Calculated properties

compound & symmetry & case & method & remark & result \\
\hline
Li2MnFeO4 & I-4m2 & - & PBE & - & DOS spin polarization near EF -44.09 %; highest spin magnetic moment among all atomic sites 3.755 μB \\
tetragonal ZrOS & P4/nmm & +3% uniaxial deformation along [110] & PBEsol & doubtful & direction-averaged optical dielectric constant 10.50; n_avg (long-wavelength limit, mean over directions) 3.240 \\
Re2FeCu & Pmm2 & -2.4% uniaxial deformation along [001] & vdW-DF-cx & - & electronic density of states near the Fermi level (within about 0.2 eV) 0.794 states/eV per atom; average band velocity magnitude at EF 3.636 10⁵ m/s; DOS spin polarization near EF -6.52 %; highest spin magnetic moment among all atomic sites 1.563 μB \\
ZrGeSi & C2/c & -3.6% uniaxial strain along [001] & PBEsol & - & unit-cell parameter a 5.124 angstrom; unit-cell edge length b 8.779 angstrom; cell parameter along the c axis 5.008 angstrom; density 6.412 g cm⁻³; average nearest-neighbor distance 2.638 angstrom; shortest center-to-vertex distance in the Ge coordination polyhedron 2.606 angstrom \\
Co2MnTi & Fm-3m & at the lattice parameters of Co2MnGa & PBE & - & electronic density of states near the Fermi level (within about 0.2 eV) 0.471 states/eV per atom; average band velocity magnitude at EF 2.963 10⁵ m/s; DOS spin polarization near EF 49.01 %; highest spin magnetic moment among all atomic sites 2.986 μB \\
bcc Ru & - & - & PBEsol & - & electronic density of states near the Fermi level (within about 0.2 eV) 1.979 states/eV per atom; average band velocity magnitude at EF 3.632 10⁵ m/s \\
In3ScO6 & R-3 & R-3 order with 50% unlike pairs & PBEsol & - & electron band mass 0.26 m_0 \\
PtPd2NiSi4 & Pm & ε_biax = +1.5% in the (001) plane & PBEsol & - & electronic density of states near the Fermi level (within about 0.2 eV) 0.275 states/eV per atom; E_strained − E_unstrained 4.791 meV/atom; average in-plane stress (σxx + σyy)/2 (tensile > 0) 3.665 GPa \\
PbMgSSe & P4/mmm & - & PET-OMat-S (machine-learned potential) & - & bulk modulus K 54 GPa \\
CdSnAs2 & R-3m & - & r²SCAN & - & bulk modulus K 72 GPa \\
Pb5Se3Te2 & C2/m & -0.8% biaxial strain in the (0001) plane & r²SCAN & - & unit-cell parameter a 7.683 angstrom; unit-cell edge length b 4.433 angstrom; cell parameter along the c axis 18.56 angstrom; density 8.105 g cm⁻³; average nearest-neighbor distance 3.137 angstrom; shortest center-to-vertex distance in the Te coordination polyhedron 3.231 angstrom \\
MoReS4 & - & two-dimensional structure, +1.6% equibiaxial in-plane strain & MACE-MPA-0 (machine-learned potential) & - & E_strained − E_unstrained 9.518 meV/atom; average in-plane stress σ2D (+ tensile, − compressive) 3.047 N/m \\